## Cs4YAc3O8 [R-3m]
DFT (r2SCAN) results
electron effective mass in the ab plane: 0.51 m₀
conduction-band effective mass along c: 0.72 m₀

## C8H9CuN5O3S [P-1, triclinic]
r²SCAN+rVV10 results
me* at 2° from [1−10]: 9.2 m₀

## Rb3Ba2PaS6 [C2/m, monoclinic]
r²SCAN+rVV10 results
b-axis electron effective mass: 43 m₀
effective electron mass in the a direction: 45 m₀

## Cs2Rb2RhO4 [C2/m]
DFT (r2SCAN) results
b-axis electron effective mass: 4.2 m₀
conduction-band effective mass along c: 5.8 m₀

## C15H18Cl2O3 [P-1, triclinic]
r²SCAN+rVV10 results
effective electron mass at 32° to the a direction: 2.3 m₀
conduction-band effective mass 14° off the ac-plane normal: 4.5 m₀
me* at 2° from [10−1]: 11 m₀

## LiAgF4 [C2/c]
DFT (r2SCAN) results
me* at 21° from [101]: 2.0 m₀
b-axis electron effective mass: 7.7 m₀
me* at 23° from [10−1]: 15 m₀

## Rb3K2TlCl6 [C2/m, monoclinic]
r²SCAN+rVV10 results
b-axis electron effective mass: 0.48 m₀
conduction-band effective mass along c: 0.72 m₀
effective electron mass along a*: 16 m₀

## C11H7Cl3N2O [P-1, triclinic]
r²SCAN+rVV10 results
me* at 23° from [101]: 2.9 m₀
me* at 22° from [10−1]: 5.8 m₀
conduction-band effective mass 7° off the ac-plane normal: 21 m₀